Calculations on rhombohedral KNbO3 in R3m with DD-r2SCANH with spin-orbit coupling yield a computed band gap of 4.3 eV.
Calculations on CsMgAuTe₂ in I4̄m2, No. 119 with r2SCAN+rVV10 yield a computed band gap of 1.3 eV.
Calculations on K3BN2 in Pnnm with HSE06 hybrid DFT yield a computed band gap of 3.0 eV.
With HSE06 hybrid DFT, we obtain for K₂Ge₃O₇ in P4̄2₁m, No. 113 a computed band gap of 4.7 eV.
With DD-r2SCANH with spin-orbit coupling, we obtain for LiBrF₂ in C2/m, No. 12 a computed band gap of 4.5 eV.
With HSE06 hybrid DFT, we obtain for LaIO4 in Pc a computed band gap of 3.2 eV.
With r2SCAN meta-GGA, we obtain for NiPd₄GaSn₂ in I4/mcm, No. 140 a computed band gap of 0.0 eV.
Calculations on CsBa2LaO4 in Cmmm with GW (G0W0@r2SCAN) yield a computed band gap of 4.0 eV.
Calculations on YSI in Pmmn, No. 59 with DD-r2SCANH with spin-orbit coupling yield a computed band gap of 4.2 eV.
Calculations on H2O in Cmc21 with HSE06 hybrid DFT yield a computed band gap of 7.4 eV. Experiment gives H2O (ice, P63/mmc) an optical gap of 7.4 eV (ultraviolet absorption edge).
With r2SCAN+rVV10, we obtain for KLiNb₂O₆ in P4mm, No. 99 a computed band gap of 2.2 eV.
With DFT (PBE), we obtain for HfTi2InB2 in R3m a computed band gap of 0.0 eV.
With HSE06 hybrid DFT, we obtain for Y₂O₂(O₂) in P2₁/c, No. 14 a computed band gap of 5.8 eV.
Calculations on LiBiSe₂ in R3̄m, No. 166 with HSE06 hybrid DFT yield a computed band gap of 1.6 eV.
With r2SCAN+rVV10, we obtain for Cs₂SrI₂Cl₂ in I4/mmm, No. 139 a computed band gap of 4.8 eV.
With DD-r2SCANH with spin-orbit coupling, we obtain for CsHgP in Cmcm a computed band gap of 1.4 eV.